Calculated properties

At the RPBE ΔSCF on r²SCAN+rVV10 geometries level, a surface W atom (bonded to H, 2 O and 10 W; 1.1 Å below the adsorbate-free surface's top heavy atom) beside the adsorbed product of the step NH3 → NH2* + H* (NH3 dissociates at a bond to H) on W(110), with half a layer of O in threefold hollows (2×1) (coverage 0.88 per nm²) (remark: its lab check passed, but had no case like this; the product may have lower forms) shows an E_B(W 4f7/2) (E_F = 0, calibrated to one experimental line) of 31.77 eV and a W 4f7/2 binding energy shift relative to the substrate peak of 0.38 eV.